Relaxed structures from a DFT study of these cases:
- a Si vacancy with added 3 H near the interface of pseudomorphic Si0.5Ge0.5 on Si(001)
- a Si vacancy near the interface of pseudomorphic Si0.5Ge0.5 on Si(001)

They can include metastable forms and reference structures, such as a clean host or a free molecule. Learned potentials proposed many of the starting structures, and made any amorphous part.

A periodic cell (Ge60H3Si179, net moment 1 μB), relaxed in r2SCAN:
242
Lattice="12.174 0 0 0 12.174 0 0 0 33.1968" pbc="T T T"
Ge 7.91 0.597 0.704
Si 11.591 1.821 0.689
Si 3.046 3.025 0.744
Si 6.676 4.267 0.686
Ge 10.346 5.474 0.681
Ge 1.835 6.674 0.729
Si 5.466 7.967 0.702
Ge 9.118 9.165 0.714
Ge 0.629 10.314 0.714
Si 4.269 11.574 0.739
Ge 0.024 0.023 2.123
Si 3.652 1.209 2.122
Ge 7.25 2.454 2.119
Ge 10.995 3.63 2.11
Si 2.413 4.819 2.122
Ge 6.074 6.111 2.064
Ge 9.784 7.319 2.139
Si 1.227 8.499 2.135
Si 4.891 9.764 2.107
Si 8.48 10.963 2.136
Si 1.861 0.616 3.522
Si 5.444 1.794 3.525
Ge 9.125 3.044 3.528
Si 0.624 4.26 3.527
Ge 4.228 5.478 3.507
Ge 7.897 6.731 3.534
Si 11.633 7.882 3.525
Ge 3.055 9.151 3.517
Si 6.68 10.364 3.518
Ge 10.316 11.558 3.515
Si 6.077 -0.001 4.905
Ge 1.22 2.429 4.946
Ge 4.858 3.621 4.946
Si 0.02 6.067 4.893
Si 3.644 7.307 4.907
Si 7.282 8.564 4.901
Ge 10.988 9.702 4.91
Si 2.462 11.005 4.909
Ge 9.721 1.213 4.994
Ge 8.493 4.874 4.968
Si 7.845 0.617 6.328
Ge 10.389 5.479 6.348
Ge 1.839 6.662 6.313
Ge 5.469 7.905 6.292
Ge 9.117 9.092 6.323
Ge 0.64 10.418 6.333
Si 4.262 11.597 6.28
Si 11.571 1.817 6.373
Si 3.033 3.056 6.365
Si 6.681 4.221 6.353
Ge 3.651 1.216 7.742
Si 7.256 2.415 7.714
Si 10.985 3.626 7.722
Si 2.457 4.85 7.745
Ge 1.198 8.524 7.734
Ge 4.846 9.778 7.7
Ge 8.543 10.988 7.721
Si 0 0.037 7.779
Ge 6.077 6.053 7.75
Si 9.714 7.28 7.755
Si 5.478 1.863 9.141
Ge 9.121 3.018 9.071
Si 4.241 5.443 9.144
Si 7.915 6.695 9.119
Ge 6.693 10.369 9.146
Si 10.373 11.549 9.134
Si 1.812 0.617 9.152
Ge 0.622 4.238 9.151
Ge 11.521 7.904 9.173
Ge 3.028 9.152 9.175
Ge 9.725 1.184 10.539
Si 4.827 3.64 10.527
Ge 8.509 4.871 10.508
Si 10.908 9.754 10.544
Si 2.394 10.998 10.53
Ge 6.099 0.061 10.569
Si 1.254 2.411 10.56
Si 0.029 6.077 10.551
Ge 3.655 7.262 10.572
Ge 7.306 8.498 10.558
Si 3.042 3.04 11.941
Ge 6.662 4.221 11.942
Ge 10.366 5.492 11.932
Si 9.118 9.184 11.948
Ge 0.575 10.366 11.926
Ge 4.207 11.602 11.943
Si 7.927 0.619 11.998
Ge 11.588 1.807 11.955
Si 1.816 6.634 11.953
Si 5.484 7.883 11.958
Si 3.638 1.256 13.342
Si 2.42 4.834 13.34
Ge 9.688 7.34 13.348
Ge 1.211 8.483 13.321
Ge 4.876 9.725 13.328
Si 8.55 10.98 13.346
Si 7.325 2.425 13.364
Ge 10.951 3.655 13.395
Ge 6.053 6.075 13.396
Si 12.136 12.155 13.371
Ge 1.804 0.623 14.717
Si 0.628 4.27 14.748
Ge 5.476 1.831 14.761
Si 9.092 3.068 14.762
Si 4.201 5.43 14.759
Si 7.904 6.664 14.772
Ge 11.538 7.945 14.785
Ge 3.049 9.076 14.777
Ge 6.724 10.377 14.754
Si 10.339 11.556 14.754
Ge 9.71 1.224 16.149
Si 3.628 7.219 16.149
Si 6.072 0.002 16.176
Ge 1.208 2.463 16.182
Si 4.857 3.667 16.164
Si 8.508 4.867 16.152
Ge 0.001 6.066 16.176
Ge 7.302 8.49 16.171
Si 10.928 9.776 16.177
Ge 2.405 10.959 16.167
Si 6.686 4.27 17.524
Si 10.317 5.453 17.546
Si 5.426 7.849 17.501
Si 4.248 11.587 17.526
Si 7.87 0.601 17.561
Si 11.542 1.826 17.57
Si 3.069 3.055 17.56
Si 1.835 6.693 17.567
Si 9.136 9.127 17.564
Si 0.562 10.353 17.563
Si 4.764 9.688 18.782
Si 12.164 0.006 18.931
Si 3.662 1.226 18.92
Si 7.294 2.449 18.905
Si 10.942 3.649 18.924
Si 2.44 4.871 18.926
Si 6.083 6.082 18.912
Si 9.745 7.29 18.91
Si 1.204 8.524 18.913
Si 8.588 10.98 18.864
H 5.998 10.034 19.519
Si 1.83 0.623 20.274
Si 5.464 1.899 20.283
Si 9.126 3.023 20.281
Si 0.606 4.261 20.276
Si 4.258 5.502 20.284
Si 7.932 6.647 20.271
Si 11.565 7.898 20.278
Si 3.029 9.145 20.271
Si 10.338 11.559 20.297
H 7.145 9.557 20.835
H 6.527 11.261 20.795
Si 1.22 2.442 21.641
Si 8.534 4.841 21.643
Si 0.009 6.084 21.645
Si 3.658 7.329 21.634
Si 10.965 9.726 21.642
Si 2.443 10.974 21.634
Si 6.075 0.154 21.712
Si 9.74 1.213 21.652
Si 4.861 3.698 21.655
Si 7.392 8.4 21.722
Si 7.933 0.642 23.046
Si 11.571 1.828 23.003
Si 3.042 3.054 23.006
Si 6.703 4.269 23.013
Si 10.357 5.474 23.006
Si 1.837 6.704 23.001
Si 5.485 7.916 23.008
Si 9.18 9.107 23.05
Si 0.619 10.352 22.996
Si 4.261 11.581 23.007
Si 0.004 0.001 24.362
Si 3.651 1.229 24.37
Si 7.319 2.459 24.396
Si 10.966 3.653 24.37
Si 2.441 4.879 24.368
Si 6.093 6.093 24.375
Si 9.773 7.288 24.399
Si 1.227 8.528 24.363
Si 4.885 9.751 24.359
Si 8.528 10.954 24.37
Si 1.827 0.617 25.727
Si 5.482 1.832 25.73
Si 9.146 3.059 25.746
Si 0.616 4.27 25.73
Si 4.268 5.478 25.731
Si 7.924 6.697 25.736
Si 11.592 7.912 25.746
Si 3.056 9.137 25.717
Si 6.703 10.35 25.73
Si 10.354 11.568 25.728
Si 6.091 0.003 27.086
Si 9.747 1.22 27.094
Si 1.223 2.443 27.089
Si 4.875 3.654 27.093
Si 8.531 4.877 27.105
Si 0.016 6.089 27.105
Si 3.658 7.31 27.082
Si 7.311 8.524 27.091
Si 10.963 9.744 27.093
Si 2.442 10.962 27.079
Si 7.915 0.611 28.448
Si 5.482 7.91 28.443
Si 0.62 10.357 28.444
Si 4.264 11.568 28.444
Si 11.575 1.832 28.452
Si 3.05 3.048 28.451
Si 6.701 4.258 28.456
Si 10.357 5.486 28.46
Si 1.841 6.703 28.457
Si 9.134 9.136 28.452
Si 0.018 0.007 29.81
Si 3.655 1.219 29.807
Si 7.304 2.429 29.817
Si 10.965 3.654 29.815
Si 2.448 4.876 29.814
Si 6.085 6.085 29.809
Si 9.737 7.309 29.814
Si 1.225 8.535 29.808
Si 4.872 9.737 29.796
Si 8.524 10.964 29.812
Si 1.842 0.608 31.181
Si 5.47 1.828 31.177
Si 9.135 3.039 31.169
Si 0.625 4.258 31.169
Si 4.267 5.481 31.184
Si 7.904 6.698 31.17
Si 11.567 7.923 31.159
Si 3.054 9.136 31.168
Si 6.688 10.351 31.161
Si 10.361 11.576 31.159
Si 9.769 1.222 32.529
Si 1.24 2.437 32.543
Si 4.851 3.648 32.55
Si 8.489 4.857 32.516
Si 0.009 6.094 32.499
Si 3.671 7.32 32.533
Si 7.281 8.525 32.523
Si 10.959 9.75 32.51
Si 2.475 10.959 32.54
Si 6.059 12.165 32.525

A periodic cell (Ge60H3Si179, net moment 1 μB), relaxed in r2SCAN:
242
Lattice="12.174 0 0 0 12.174 0 0 0 33.1968" pbc="T T T"
Ge 7.907 0.594 0.705
Si 11.588 1.817 0.69
Si 3.044 3.022 0.745
Si 6.674 4.264 0.687
Ge 10.344 5.471 0.681
Ge 1.832 6.67 0.73
Si 5.464 7.963 0.702
Ge 9.115 9.161 0.714
Ge 0.625 10.31 0.715
Si 4.266 11.571 0.739
Ge 0.023 0.021 2.123
Si 3.651 1.208 2.123
Ge 7.249 2.452 2.12
Ge 10.994 3.628 2.111
Si 2.413 4.817 2.123
Ge 6.073 6.109 2.064
Ge 9.783 7.316 2.139
Si 1.226 8.497 2.135
Si 4.891 9.762 2.107
Si 8.479 10.961 2.136
Si 1.861 0.616 3.522
Si 5.443 1.794 3.525
Ge 9.124 3.043 3.529
Si 0.623 4.26 3.528
Ge 4.227 5.478 3.507
Ge 7.897 6.731 3.534
Si 11.632 7.882 3.526
Ge 3.054 9.151 3.517
Si 6.68 10.364 3.518
Ge 10.315 11.558 3.515
Si 6.078 0 4.905
Ge 1.22 2.43 4.947
Ge 4.859 3.622 4.947
Si 0.02 6.068 4.893
Si 3.645 7.308 4.906
Si 7.283 8.565 4.901
Ge 10.989 9.703 4.911
Si 2.464 11.007 4.909
Ge 9.721 1.214 4.995
Ge 8.494 4.875 4.968
Si 7.846 0.621 6.329
Ge 10.389 5.482 6.348
Ge 1.84 6.665 6.313
Ge 5.471 7.909 6.291
Ge 9.117 9.095 6.323
Ge 0.641 10.423 6.333
Si 4.263 11.601 6.28
Si 11.571 1.82 6.374
Si 3.033 3.06 6.365
Si 6.681 4.225 6.354
Ge 3.654 1.221 7.742
Si 7.258 2.42 7.715
Si 10.986 3.631 7.723
Si 2.459 4.855 7.745
Ge 1.202 8.53 7.733
Ge 4.849 9.782 7.699
Ge 8.545 10.992 7.721
Si 0.003 0.043 7.78
Ge 6.079 6.057 7.75
Si 9.716 7.284 7.754
Si 5.48 1.871 9.142
Ge 9.122 3.025 9.072
Si 4.242 5.45 9.145
Si 7.917 6.7 9.118
Ge 6.696 10.375 9.146
Si 10.376 11.556 9.135
Si 1.816 0.626 9.154
Ge 0.624 4.246 9.151
Ge 11.524 7.912 9.171
Ge 3.032 9.159 9.173
Ge 9.729 1.191 10.539
Si 4.831 3.649 10.529
Ge 8.511 4.879 10.51
Si 0.033 6.088 10.549
Si 10.912 9.76 10.544
Si 2.401 11.005 10.528
Ge 6.103 0.069 10.569
Si 1.26 2.422 10.561
Ge 3.659 7.27 10.572
Ge 7.31 8.504 10.557
Si 3.047 3.054 11.946
Ge 6.664 4.231 11.945
Ge 10.369 5.508 11.93
Si 9.121 9.192 11.947
Ge 0.582 10.373 11.923
Ge 4.211 11.612 11.943
Si 7.93 0.629 11.998
Ge 11.593 1.818 11.952
Si 1.819 6.645 11.953
Si 5.488 7.891 11.958
Si 3.644 1.268 13.342
Si 2.428 4.853 13.348
Ge 1.214 8.492 13.322
Ge 4.882 9.734 13.326
Si 8.555 10.99 13.344
Si 7.329 2.434 13.365
Ge 10.96 3.673 13.385
Ge 6.056 6.088 13.401
Ge 9.688 7.352 13.354
Si 12.147 12.164 13.363
Ge 1.81 0.633 14.715
Si 9.103 3.091 14.75
Si 0.632 4.284 14.747
Si 10.353 11.568 14.741
Ge 5.479 1.841 14.765
Si 4.208 5.453 14.773
Si 7.903 6.68 14.782
Ge 11.541 7.957 14.786
Ge 3.056 9.083 14.774
Ge 6.728 10.389 14.752
Ge 9.74 1.252 16.118
Si 6.084 0.012 16.179
Ge 1.22 2.478 16.177
Si 4.864 3.68 16.167
Si 8.511 4.878 16.155
Ge 0.001 6.077 16.179
Si 3.639 7.246 16.17
Ge 7.304 8.511 16.182
Si 10.938 9.793 16.172
Ge 2.418 10.966 16.159
Si 7.91 0.649 17.512
Si 6.688 4.285 17.53
Si 5.435 7.885 17.537
Si 4.254 11.592 17.526
Si 11.558 1.843 17.562
Si 3.077 3.066 17.561
Si 10.314 5.469 17.552
Si 1.835 6.699 17.57
Si 9.15 9.149 17.557
Si 0.577 10.36 17.556
Si 4.718 9.71 18.828
Si 8.638 11.046 18.845
Si 0.03 0.025 18.916
Si 3.671 1.231 18.912
Si 7.307 2.457 18.896
Si 10.943 3.659 18.923
Si 2.439 4.875 18.928
Si 6.074 6.093 18.92
Si 9.727 7.309 18.914
Si 1.173 8.518 18.912
H 5.823 10.112 19.72
H 7.505 10.785 19.758
Si 1.85 0.624 20.275
Si 5.493 1.837 20.267
Si 9.125 3.044 20.281
Si 0.606 4.261 20.277
Si 4.258 5.482 20.29
Si 7.904 6.695 20.277
Si 11.545 7.898 20.282
Si 2.981 9.122 20.277
Si 10.4 11.591 20.282
H 6.939 9.645 21.052
Si 9.743 1.221 21.642
Si 1.218 2.437 21.64
Si 4.872 3.655 21.642
Si 8.52 4.869 21.641
Si 0 6.081 21.646
Si 3.648 7.31 21.641
Si 10.954 9.735 21.638
Si 2.428 10.961 21.637
Si 6.063 0.088 21.702
Si 7.339 8.419 21.775
Si 7.928 0.593 23.006
Si 11.568 1.825 23.006
Si 3.047 3.035 23
Si 6.7 4.247 23.007
Si 10.35 5.47 23.007
Si 1.828 6.69 23.005
Si 5.459 7.87 23.049
Si 0.606 10.346 23.002
Si 4.259 11.55 22.999
Si 9.171 9.105 23.052
Si 3.647 1.206 24.364
Si 7.317 2.423 24.369
Si 10.96 3.647 24.37
Si 2.438 4.86 24.366
Si 6.079 6.051 24.394
Si 9.768 7.282 24.397
Si 1.22 8.519 24.365
Si 4.873 9.729 24.37
Si 8.527 10.943 24.376
Si 12.169 12.17 24.366
Si 1.821 0.607 25.728
Si 5.481 1.812 25.718
Si 9.136 3.039 25.735
Si 0.612 4.258 25.729
Si 4.254 5.453 25.745
Si 7.918 6.683 25.734
Si 11.585 7.903 25.748
Si 3.044 9.127 25.726
Si 6.697 10.338 25.73
Si 10.348 11.563 25.734
Si 9.742 1.213 27.097
Si 1.217 2.433 27.09
Si 4.87 3.629 27.095
Si 8.526 4.86 27.098
Si 0.012 6.079 27.104
Si 3.65 7.296 27.085
Si 7.306 8.511 27.09
Si 10.958 9.736 27.095
Si 2.433 10.954 27.084
Si 6.087 12.165 27.085
Si 7.909 0.603 28.448
Si 5.477 7.9 28.443
Si 0.613 10.349 28.448
Si 4.259 11.559 28.444
Si 11.569 1.824 28.454
Si 3.044 3.033 28.454
Si 6.697 4.246 28.453
Si 10.352 5.473 28.456
Si 1.835 6.693 28.46
Si 9.128 9.126 28.452
Si 0.013 0 29.812
Si 3.65 1.208 29.811
Si 7.3 2.421 29.818
Si 10.962 3.647 29.817
Si 2.446 4.865 29.814
Si 6.081 6.074 29.807
Si 9.733 7.299 29.811
Si 1.22 8.527 29.81
Si 4.869 9.728 29.796
Si 8.519 10.955 29.812
Si 1.837 0.6 31.184
Si 5.466 1.822 31.178
Si 9.131 3.033 31.17
Si 0.622 4.251 31.17
Si 4.264 5.474 31.184
Si 7.9 6.691 31.168
Si 11.562 7.916 31.159
Si 3.051 9.13 31.169
Si 6.684 10.344 31.161
Si 10.355 11.569 31.16
Si 9.766 1.217 32.531
Si 1.237 2.431 32.545
Si 8.487 4.851 32.516
Si 0.007 6.088 32.499
Si 3.669 7.314 32.533
Si 7.279 8.519 32.522
Si 10.956 9.744 32.51
Si 2.472 10.953 32.541
Si 6.057 12.159 32.526
Si 4.849 3.643 32.55

A periodic cell (Ge60H3Si179, charge -1), relaxed in r2SCAN:
242
Lattice="12.174 0 0 0 12.174 0 0 0 33.1968" pbc="T T T"
Ge 7.909 0.597 0.702
Si 11.59 1.82 0.688
Si 3.045 3.025 0.742
Si 6.674 4.268 0.685
Ge 10.344 5.474 0.679
Ge 1.833 6.673 0.728
Si 5.465 7.967 0.7
Ge 9.117 9.164 0.713
Ge 0.627 10.313 0.713
Si 4.268 11.574 0.737
Ge 0.024 0.023 2.122
Si 3.653 1.21 2.121
Ge 7.251 2.454 2.118
Ge 10.996 3.63 2.109
Si 2.414 4.819 2.122
Ge 6.074 6.111 2.063
Ge 9.784 7.319 2.139
Si 1.227 8.499 2.135
Si 4.892 9.764 2.106
Si 8.48 10.963 2.135
Si 1.863 0.617 3.521
Si 5.445 1.794 3.525
Ge 9.127 3.044 3.529
Si 0.625 4.261 3.528
Ge 4.229 5.479 3.508
Ge 7.898 6.731 3.535
Si 11.634 7.882 3.526
Ge 3.056 9.151 3.517
Si 6.682 10.365 3.518
Ge 10.317 11.558 3.516
Si 6.079 0 4.906
Ge 1.223 2.43 4.948
Ge 4.862 3.622 4.947
Si 0.022 6.068 4.895
Si 3.647 7.308 4.908
Si 7.284 8.565 4.902
Ge 10.991 9.703 4.912
Si 2.466 11.007 4.91
Ge 9.723 1.214 4.996
Ge 8.497 4.874 4.969
Si 7.848 0.618 6.331
Ge 1.843 6.664 6.316
Ge 5.473 7.907 6.294
Ge 9.119 9.093 6.326
Ge 0.644 10.421 6.335
Si 4.265 11.599 6.282
Si 11.574 1.818 6.376
Si 3.036 3.058 6.366
Si 6.685 4.222 6.355
Ge 10.393 5.48 6.351
Ge 3.657 1.218 7.745
Si 7.261 2.417 7.718
Si 10.989 3.628 7.727
Si 2.462 4.852 7.747
Ge 1.204 8.528 7.737
Ge 4.852 9.781 7.704
Ge 8.547 10.99 7.725
Si 0.005 0.04 7.782
Ge 6.084 6.054 7.752
Si 9.719 7.282 7.758
Si 5.484 1.866 9.146
Ge 9.126 3.02 9.078
Si 4.247 5.444 9.146
Si 7.921 6.697 9.124
Si 10.379 11.552 9.139
Si 1.818 0.62 9.156
Ge 0.628 4.24 9.155
Ge 11.527 7.909 9.175
Ge 3.035 9.155 9.179
Ge 6.699 10.371 9.152
Ge 9.732 1.186 10.547
Si 4.836 3.643 10.533
Ge 8.516 4.875 10.516
Si 2.402 11.001 10.535
Ge 6.106 0.064 10.576
Si 1.262 2.413 10.566
Si 0.036 6.083 10.553
Ge 3.666 7.263 10.574
Ge 7.314 8.5 10.564
Si 10.914 9.757 10.55
Si 3.052 3.04 11.948
Ge 10.376 5.501 11.936
Ge 0.584 10.368 11.931
Si 7.934 0.621 12.007
Ge 11.598 1.81 11.962
Ge 6.668 4.225 11.951
Si 1.826 6.637 11.954
Si 5.491 7.886 11.965
Si 9.125 9.188 11.957
Ge 4.214 11.602 11.95
Si 2.429 4.838 13.344
Ge 1.221 8.482 13.324
Ge 4.889 9.728 13.338
Si 3.652 1.258 13.353
Si 7.334 2.428 13.373
Ge 10.958 3.664 13.395
Ge 6.064 6.082 13.407
Ge 9.696 7.345 13.358
Si 8.558 10.984 13.357
Si 12.144 12.156 13.377
Ge 1.814 0.624 14.723
Ge 5.491 1.822 14.777
Si 9.107 3.07 14.765
Si 0.635 4.274 14.752
Si 4.209 5.434 14.766
Si 7.911 6.678 14.789
Ge 11.548 7.958 14.791
Ge 3.058 9.081 14.782
Ge 6.733 10.379 14.771
Si 10.352 11.563 14.762
Si 6.11 0.006 16.205
Ge 9.702 1.228 16.155
Ge 1.213 2.466 16.186
Si 4.869 3.667 16.167
Si 8.515 4.869 16.153
Ge 0.002 6.071 16.178
Si 3.637 7.224 16.157
Ge 7.334 8.506 16.2
Si 10.923 9.776 16.186
Ge 2.418 10.962 16.178
Si 6.698 4.259 17.53
Si 5.436 7.857 17.507
Si 4.269 11.582 17.533
Si 7.929 0.534 17.601
Si 11.547 1.824 17.565
Si 3.078 3.054 17.561
Si 10.315 5.467 17.552
Si 1.837 6.697 17.569
Si 9.14 9.215 17.606
Si 0.564 10.361 17.561
Si 4.751 9.68 18.804
Si 12.16 0.008 18.939
Si 3.675 1.224 18.921
Si 7.313 2.419 18.888
Si 10.94 3.65 18.918
Si 2.441 4.87 18.924
Si 6.085 6.079 18.91
Si 9.73 7.321 18.892
Si 1.185 8.524 18.913
Si 8.366 10.905 19.034
H 5.984 10.023 19.545
Si 10.29 11.544 20.218
Si 1.834 0.622 20.262
Si 5.481 1.889 20.277
Si 9.125 3.017 20.277
Si 0.603 4.26 20.271
Si 4.258 5.5 20.282
Si 7.928 6.66 20.266
Si 11.544 7.901 20.276
Si 3.006 9.138 20.269
H 7.115 9.56 20.85
H 6.514 11.247 20.8
Si 9.742 1.186 21.622
Si 1.217 2.437 21.633
Si 4.862 3.688 21.645
Si 8.53 4.843 21.63
Si 0.001 6.085 21.637
Si 3.648 7.324 21.633
Si 10.945 9.751 21.613
Si 2.432 10.974 21.631
Si 6.054 0.139 21.717
Si 7.362 8.398 21.729
Si 7.929 0.635 23.026
Si 11.558 1.821 22.986
Si 3.039 3.051 22.998
Si 6.701 4.266 23.005
Si 10.35 5.473 22.998
Si 1.827 6.699 22.996
Si 5.471 7.901 23.018
Si 9.17 9.109 23.031
Si 0.599 10.351 22.981
Si 4.243 11.582 23.012
Si 12.17 0 24.353
Si 3.637 1.227 24.371
Si 7.317 2.45 24.382
Si 10.959 3.647 24.357
Si 2.434 4.874 24.362
Si 6.082 6.081 24.377
Si 9.766 7.292 24.386
Si 1.217 8.53 24.352
Si 4.874 9.747 24.357
Si 8.521 10.952 24.358
Si 1.814 0.617 25.725
Si 5.478 1.829 25.721
Si 9.14 3.055 25.736
Si 0.608 4.265 25.721
Si 4.258 5.469 25.732
Si 7.919 6.695 25.727
Si 11.584 7.91 25.738
Si 3.045 9.135 25.712
Si 6.697 10.348 25.722
Si 10.346 11.566 25.72
Si 6.086 0.001 27.08
Si 9.741 1.218 27.087
Si 1.213 2.442 27.087
Si 4.87 3.646 27.092
Si 8.527 4.874 27.096
Si 0.01 6.087 27.096
Si 3.65 7.306 27.077
Si 7.306 8.522 27.083
Si 10.958 9.743 27.085
Si 2.434 10.961 27.075
Si 7.91 0.61 28.443
Si 11.567 1.83 28.449
Si 3.043 3.043 28.449
Si 5.477 7.908 28.436
Si 9.129 9.134 28.446
Si 0.613 10.355 28.44
Si 4.259 11.566 28.438
Si 6.697 4.256 28.45
Si 10.352 5.483 28.454
Si 1.834 6.699 28.452
Si 0.013 0.005 29.806
Si 3.65 1.215 29.805
Si 7.301 2.428 29.813
Si 10.96 3.653 29.812
Si 2.444 4.873 29.81
Si 6.081 6.083 29.804
Si 9.733 7.308 29.809
Si 1.22 8.533 29.804
Si 4.869 9.735 29.791
Si 8.52 10.963 29.807
Si 1.837 0.606 31.179
Si 5.466 1.827 31.174
Si 9.131 3.038 31.167
Si 0.622 4.256 31.166
Si 4.264 5.48 31.18
Si 7.9 6.697 31.166
Si 11.564 7.922 31.156
Si 3.051 9.135 31.164
Si 6.685 10.349 31.157
Si 10.357 11.574 31.156
Si 9.768 1.222 32.527
Si 1.238 2.436 32.541
Si 4.849 3.647 32.547
Si 8.486 4.857 32.513
Si 0.007 6.093 32.496
Si 3.67 7.319 32.53
Si 7.279 8.525 32.52
Si 10.957 9.749 32.508
Si 2.473 10.958 32.538
Si 6.057 12.164 32.522
